Computed values

Formula, Symmetry, Case, Functional, Remark, Result
WTi2VO8, Cmmm, "neutral W-on-Ti antisite, 24-atom cell, from the pure elements", mBEEF, not the ground state; doubtful: it includes the strain energy of another functional's geometry, E_f 4.60 eV
Ge4Sn4SeSTe6, "I4mm, tetragonal", -, SOGGA, -, formation energy from the elements -0.21 eV atom⁻¹
Cu2ZnSiSe2Te2, "C2, monoclinic", "substitutional Ge on the Si site, 1/4 substitution", HSE06 hybrid DFT, doubtful: it includes the strain energy of another functional's geometry, energy of substitution 0.25 eV
ordered MnGa0.25Al0.75, "Pmmm, orthorhombic", "neutral antisite Al on the Mn sublattice (next to 6 Al, 2 Ga and 4 Mn), 32-atom supercell", r2SCAN meta-GGA, -, electronic DOS in a window of about ±0.4 eV centered on the Fermi energy 0.502 states/eV per atom; spin polarisation near the Fermi level -30.60 %; net magnetic moment of the simulation cell (spin only) 40.62 Bohr magnetons; largest on-site spin moment 3.010 Bohr magnetons
Pt3Au, "Pmmm, orthorhombic", "(110) slab, 9.1-Å-thick slab", EAM (force field), -, surface energy 1.09 J m-2
SrLa2Bi9, P4/mmm, "neutral La interstitial, 24-atom cell", r2SCAN meta-GGA, -, maximum host-atom displacement 2.666 Å
ordered YSi1.5Ge1.5, "C2/m, monoclinic", -, AM05, -, electronic DOS in a window of about ±0.4 eV centered on the Fermi energy 0.354 states/eV per atom
Cd2OS, "I-42d, tetragonal", -, AM05, doubtful: it includes the strain energy of another functional's geometry, formation energy from the elements -0.75 eV atom⁻¹
In3GaP2Sb2, "Pm, monoclinic", "neutral Sb vacancy (next to 1 Ga and 3 In), 32-atom supercell, referenced to the pure elements", optB88-vdW, doubtful: it includes the strain energy of another functional's geometry, E_f 0.46 eV
ordered In0.875Al0.125, "Fm-3m, cubic", "neutral In vacancy (next to 12 In), 32-atom supercell", HSE06 hybrid DFT, doubtful, electronic DOS in a window of about ±0.4 eV centered on the Fermi energy 0.504 states/eV per atom
Cu3AsSe4, "Pmn21, orthorhombic", "neutral Cu vacancy (site 1 of 2), 32-atom supercell, referenced to the pure elements", r2SCAN meta-GGA, -, E_f 0.38 eV
Zr4NO, I41md, "(110) surface, 10.7 Å film", SevenNet-0 (machine-learned potential), -, surface energy 1.83 J m-2
Pt2NiPdAu2Ga2, "P4mm, tetragonal", -, DFT-LDA, -, electronic DOS in a window of about ±0.4 eV centered on the Fermi energy 0.333 states/eV per atom
PbSnSSe, "P21/m, monoclinic", "(010) slab, 4.2-Å-thick slab", TPSS, -, ionization potential (IP) 4.75 eV
In6As5Sb, "P-1, triclinic", "neutral interstitial Li, 24-atom supercell", DFT (PBEsol), -, maximum host-atom displacement 0.180 Å
Ni3PtPd8Tl4, "I4/mmm, tetragonal", -, PBEsol+DMFT, -, maximum long-time d-shell magnetic moment in the paramagnetic phase 0.911 Bohr magnetons; maximum instantaneous local moment of a d shell 1.054 Bohr magnetons
Ba3Ti2O6, "I4/mmm, tetragonal", "(101) slab, 11.7-Å-thick slab", HSE06 hybrid DFT, -, electronic DOS in a window of about ±0.2 eV centered on the Fermi energy 0.259 states/eV per atom
Ge5Te6, "C2/m, monoclinic", "(110) slab, 17.5-Å-thick slab", r2SCAN meta-GGA, "doubtful: the cells may differ in a second way, such as a distortion that only some of them made, so their differences needn't come from the stated change", theoretical VBM–CBM gap 0.00 eV
Y2CrAgC, "P4/mmm, tetragonal", "substitutional Lu on the Y site, 1/12 substitution", DFT (PBEsol), -, electronic DOS in a window of about ±0.4 eV centered on the Fermi energy 0.581 states/eV per atom; spin polarisation near the Fermi level -16.06 %; net magnetic moment of the simulation cell (spin only) 13.74 Bohr magnetons; largest on-site spin moment 1.946 Bohr magnetons
BeZnTe2, "Pna21, orthorhombic", -, HSE06 hybrid DFT, -, theoretical VBM–CBM gap 2.74 eV
Pd3In7, "Im-3m, cubic", "substitutional Ta on the In site (7-fold site), 1/28 substitution", r2SCAN+D3(BJ), -, energy of substitution 2.33 eV
Cu2Al, P-3m1, -, DFT (PBEsol), -, V/N 12.3 Å3/atom
Rb2InBiBr6, R3, "Ba substituting for Rb (site 1 of 2), 1 in 6", DFT (PBEsol), -, energy of substitution -0.50 eV
Mg4Sc5Au, "P4/mmm, tetragonal", "neutral Sc vacancy (site 1 of 3), 40-atom supercell", HSE03, -, electronic DOS in a window of about ±0.4 eV centered on the Fermi energy 0.776 states/eV per atom